When the gas-phase reaction e + SiH₃(NiPr₂) → SiH₂(NiPr₂) + H⁺ + 2e is calculated with B2GP-PLYP-D3(BJ)//ωB97X-D3(BJ) (remark: not checked against measurements), the 0 K thermochemical limit for the reaction is 17.26 eV.
When the gas-phase ion-pair formation e⁻ + SiF2ClI → SiFClI⁺ + F⁻ + e⁻ is calculated with CCSD(T)//ωB97X-D3(BJ) (remark: not checked against measurements), the 0 K thermochemical limit for the reaction is 11.09 eV.
We ran CCSD(T)//ωB97X-D3(BJ) on fragmentation of a free WF molecule into W⁺ + F⁻ by inelastic electron scattering (remark: not checked against measurements; includes a large, rough spin-orbit shift) and found that its 0 K thermochemical limit for the reaction is 9.63 eV.
We ran CCSD(T)//ωB97X-D3(BJ) on I⁻ production by DEA to gas-phase RuI₃ with RuI₂ as the neutral fragment (remark: not checked against measurements) and found that its 0 K thermochemical limit for the reaction is -1.31 eV.
We ran B2GP-PLYP-D3(BJ)//ωB97X-D3(BJ) on dissociative ionization of gaseous SiCl₂(OSiH₃) to SiCl₂⁺ + SiH₃O + 2e⁻ by electron impact (remark: not checked against measurements) and found that its 0 K thermochemical limit for the reaction is 13.42 eV.
We ran B2GP-PLYP-D3(BJ)//ωB97X-D3(BJ) on fragmentation of a free ScCl molecule into Sc⁺ + Cl⁻ by inelastic electron scattering (remark: not checked against measurements; a ground state's spin is unsure) and found that its 0 K thermochemical limit for the reaction is 7.44 eV.
We ran PBE0-D3(BJ)//ωB97X-D3(BJ) on the gas-phase dissociative electron attachment e⁻ + RuCp(SiH3)(CO) → Ru(SiH3)(CO) + Cp⁻ (remark: not checked against measurements) and found that its 0 K thermochemical limit for the reaction is 2.43 eV.
We ran r2SCAN-D4//ωB97X-D3(BJ) on the gas-phase dissociative ionization e⁻ + SnMe2(OMe)2 → SnMe(OMe)2 + CH3⁺ + 2 e⁻ (remark: not checked against measurements) and found that its 0 K thermochemical limit for the reaction is 12.70 eV.
We ran CCSD(T)//ωB97X-D3(BJ) on the gas-phase dissociative ionization e⁻ + NH2F → NHF + H⁺ + 2 e⁻ (remark: not checked against measurements) and found that its 0 K thermochemical limit for the reaction is 17.42 eV.
When dissociative electron attachment to gas-phase Al(NH₂)₂ forming NH₂⁻ and Al(NH₂) is calculated with ωB97M-V//ωB97X-D3(BJ) (remark: not checked against measurements), the 0 K thermochemical limit for the reaction is 1.80 eV.
When dissociative electron ionisation of an isolated MgFCl molecule into MgF⁺, atomic chlorine and 2 outgoing electrons is calculated with ωB97M-V//ωB97X-D3(BJ) (remark: not checked against measurements), the 0 K thermochemical limit for the reaction is 12.56 eV.
We ran CCSD(T)//ωB97X-D3(BJ) on F⁻ production by DEA to gas-phase GeHF with GeH as the neutral fragment (remark: not checked against measurements) and found that its 0 K thermochemical limit for the reaction is 1.94 eV.
We ran CCSD(T)//ωB97X-D3(BJ) on O⁻ production by DEA to gas-phase MoO₂(NH₂) with MoO(NH₂) as the neutral fragment (remark: not checked against measurements; some of this molecule's thresholds have a large triples correction) and found that its 0 K thermochemical limit for the reaction is 5.29 eV.
We ran B2GP-PLYP-D3(BJ)//ωB97X-D3(BJ) on the gas-phase dissociative ionization e⁻ + BCl2(NHMe) → BCl(NHMe) + Cl⁺ + 2 e⁻ (remark: not checked against measurements) and found that its 0 K thermochemical limit for the reaction is 18.00 eV.
We ran B2GP-PLYP-D3(BJ)//ωB97X-D3(BJ) on the gas-phase reaction e + CuHF → CuF + H⁺ + 2e (remark: not checked against measurements) and found that its 0 K thermochemical limit for the reaction is 14.88 eV.
When the gas-phase dissociative ionization e⁻ + HfEt(NMe2) → HfEt⁺ (rearranged) + NMe2 + 2 e⁻ is calculated with PBE0-D3(BJ)//ωB97X-D3(BJ) (remark: not checked against measurements; the spin-orbit correction may lower a closed shell slightly too much), the 0 K thermochemical limit for the reaction is 10.09 eV.
We ran r2SCAN-D4//ωB97X-D3(BJ) on the gas-phase dissociative ionization e⁻ + HfCl3(SMe) → HfCl2(SMe)⁺ (rearranged) + Cl + 2 e⁻ (remark: not checked against measurements) and found that its 0 K thermochemical limit for the reaction is 12.49 eV.
We ran ωB97M-V//ωB97X-D3(BJ) on the gas-phase dissociative electron attachment e⁻ + TaHF → TaF⁻ + H (remark: not checked against measurements; a ground state's spin is unsure) and found that its 0 K thermochemical limit for the reaction is 2.13 eV.
When the gas-phase dissociative ionization e⁻ + c-C5HF7 → C5F7⁺ (SMILES FC1=[C]C(F)(F)C(F)(F)C1(F)F) (rearranged) + H + 2 e⁻ (parent molecule: 1,3,3,4,4,5,5-heptafluorocyclopentene) is calculated with PBE0-D3(BJ)//ωB97X-D3(BJ), the 0 K thermochemical limit for the reaction is 12.79 eV.
When the gas-phase ion-pair formation e⁻ + SiCl(NHMe) → SiCl⁻ + NHMe⁺ (rearranged) + e⁻ is calculated with B2GP-PLYP-D3(BJ)//ωB97X-D3(BJ) (remark: not checked against measurements), the 0 K thermochemical limit for the reaction is 9.07 eV.
When the O₂CH⁺ (isomerized) + Ir + 2e⁻ channel in electron-impact ionization of gas-phase Ir(O₂CH) is calculated with ωB97M-V//ωB97X-D3(BJ) (remark: not checked against measurements; a ground state's spin is unsure), the 0 K thermochemical limit for the reaction is 10.76 eV.
When the gas-phase dissociative electron attachment e⁻ + BMe2(iPr) → BMe2 + iPr⁻ is calculated with B2GP-PLYP-D3(BJ)//ωB97X-D3(BJ) (remark: not checked against measurements), the 0 K thermochemical limit for the reaction is 4.34 eV.
When the gas-phase dissociative ionization e⁻ + BCl2(NSi2H6) → BCl(NSi2H6) + Cl⁺ + 2 e⁻ is calculated with ωB97M-V//ωB97X-D3(BJ) (remark: not checked against measurements), the 0 K thermochemical limit for the reaction is 18.21 eV.
When the gas-phase dissociative electron attachment e⁻ + IrMe(CO)4 → Ir(CO)4⁻ + CH3 is calculated with PBE0-D3(BJ)//ωB97X-D3(BJ) (remark: not checked against measurements), the 0 K thermochemical limit for the reaction is -0.70 eV.
When dissociative electron ionisation of an isolated WFCl₄ molecule into WCl₄⁺, atomic fluorine and 2 outgoing electrons is calculated with PBE0-D3(BJ)//ωB97X-D3(BJ) (remark: not checked against measurements), the 0 K thermochemical limit for the reaction is 12.32 eV.
We ran CCSD(T)//ωB97X-D3(BJ) on the gas-phase dissociative electron attachment e⁻ + ReO2(OMe) → ReO(OMe) + O⁻ (remark: not checked against measurements; some of this molecule's thresholds have a large triples correction) and found that its 0 K thermochemical limit for the reaction is 5.60 eV.
We ran r2SCAN-D4//ωB97X-D3(BJ) on the gas-phase dissociative ionization e⁻ + ZnEt(NMe2) → Zn(NMe2) + C2H5⁺ + 2 e⁻ (remark: not checked against measurements) and found that its 0 K thermochemical limit for the reaction is 11.01 eV.
We ran PBE0-D3(BJ)//ωB97X-D3(BJ) on the gas-phase dissociative ionization e⁻ + TeO2F2 → TeOF2 + O⁺ + 2 e⁻ (remark: not checked against measurements) and found that its 0 K thermochemical limit for the reaction is 15.58 eV.
When the gas-phase dissociative ionization e⁻ + Mo(tBu)F5 → MoF5⁺ + tBu + 2 e⁻ is calculated with ωB97M-V//ωB97X-D3(BJ) (remark: not checked against measurements), the 0 K thermochemical limit for the reaction is 11.11 eV.
We ran PBE0-D3(BJ)//ωB97X-D3(BJ) on the gas-phase dissociative electron attachment e⁻ + Rh(iPr-amd)(CO)2 → Rh(iPr-amd)(CO)⁻ + CO (iPr-amd: N,N'-diisopropylacetamidinato) (remark: not checked against measurements) and found that its 0 K thermochemical limit for the reaction is 1.14 eV.
We ran r2SCAN-D4//ωB97X-D3(BJ) on the gas-phase dipolar dissociation e⁻ + Ru(C₄H₆)(CO)₃ → Ru(C₄H₆)(CO)₂⁻ + CO⁺ + e⁻ (ligand: butadiene) (remark: not checked against measurements) and found that its 0 K thermochemical limit for the reaction is 14.28 eV.
When the gas-phase dissociative ionization e⁻ + InMe(SiH3) → InMe⁺ + SiH3 + 2 e⁻ is calculated with PBE0-D3(BJ)//ωB97X-D3(BJ) (remark: not checked against measurements), the 0 K thermochemical limit for the reaction is 8.44 eV.